First-principles data

compound & symmetry & functional & remark & result \\
\hline
η-Ti$_4$Cu$_2$O & - & r2SCAN meta-GGA & - & shear modulus 88 GPa; Young's modulus 224 GPa \\
TaB (010) [Cmcm]/VB (001) [Cmcm] stack, lattice match 3 & - & r2SCAN+rVV10 & - & work of separation 5.17 J/m²; shortest distance across 2.17 Å \\
Fm-3m Li2Se(111) on Fm-3m SrSe(100) & - & r2SCAN+rVV10 with HSE06 band edges & - & valence offset (film less substrate) -0.224 eV; conduction offset (film less substrate) 0.513 eV \\
junction between In$_{0.6875}$Ga$_{0.3125}$As$_{0.5625}$P$_{0.4375}$ and In$_{0.4375}$Al$_{0.5625}$As grown on InP(001) & - & HSE06 + SOC & - & electron barrier from the first layer into the second 0.512 eV; hole barrier from the first layer into the second 0.131 eV; computed first layer's gap 0.884 eV; computed second layer's gap 1.53 eV \\
CaY$_6$Te$_8$ & Fm$\bar{3}$m & r2SCAN+rVV10 & the crystal is unstable & energy given off on taking up solid Mg 0.15 eV per Mg atom \\
Li$_2$Te (110) [Fm$\bar{3}$m]/TlCl (110) [Pm$\bar{3}$m] junction & - & r2SCAN+rVV10 with HSE06 band edges & - & valence offset (film less substrate) 1.62 eV; conduction offset (film less substrate) 2.28 eV \\
junction between Ca$_{0.5}$Pb$_{0.5}$SnO$_3$ and CaSnO$_3$ grown on TbScO$_3$(001) & - & a dielectric-dependent hybrid + SOC & this method failed a lab check: barrier for electrons & electron barrier from the first layer into the second -0.0140 eV \\
LiCl (100) [Fm$\bar{3}$m]/Sc$_2$O$_3$ (100) [Ia$\bar{3}$] junction & - & r2SCAN+rVV10 with HSE06 band edges & - & valence offset (film less substrate) -0.575 eV; conduction offset (film less substrate) 1.63 eV \\
amorphous Si0.6Al0.4O1.1N0.47 on 4H-SiC & - & dielectric-dependent PBE0 & a learned potential made the glass & computed insulator gap 6.28 eV \\
P-6m2 LiPd(10-11) on F-43m BeS(110) & - & r2SCAN+rVV10 & - & shortest distance across 2.27 Å; interface dipole -0.841 eV \\
NiSi (001) [Pnma]/CaWO$_4$ (001) [I4$_1$/a] stack & - & r2SCAN+rVV10 & this method failed a lab check: work of separation & work of separation 0.796 J/m² \\
B33 HfNi & Cmcm & r2SCAN meta-GGA & - & volume 16 Å³ per atom \\
Li$_2$TaIr$_4$Al & P4/mmm & r2SCAN meta-GGA & - & density 15.25 g/cm³; energy above competing phases 16 meV/atom; cohesive energy 6.08 eV/atom; states at Fermi level 0.29 per eV per atom \\
SrS (100) [Fm$\bar{3}$m]/GaSb (110) [F$\bar{4}$3m] junction, lattice match 2 & - & r2SCAN+rVV10 with HSE06 band edges & - & valence offset (film less substrate) -2.06 eV; conduction offset (film less substrate) 0.741 eV \\
GaSb (110) [F$\bar{4}$3m]/TiS$_2$ (0001) [P$\bar{3}$m1] stack & - & r2SCAN+rVV10 & - & work of separation 0.267 J/m²; shortest distance across 2.36 Å; interface dipole -1.52 eV \\
junction between Hg$_{0.5625}$Zn$_{0.4375}$Te and MgSe$_{0.25}$Te$_{0.75}$ grown on CdTe(001) & - & HSE06 + SOC & - & electron barrier from the first layer into the second 1.28 eV; hole barrier from the first layer into the second 1.01 eV; computed first layer's gap 0.402 eV; computed second layer's gap 2.69 eV \\